Nb6ON5 (space group I4/mmm)
functional: DFT-HSE06
remark: doubtful: it includes the strain energy of another functional's geometry
mixing energy relative to NbO and NbN in the Pm-3m structure: -76.01 meV atom⁻¹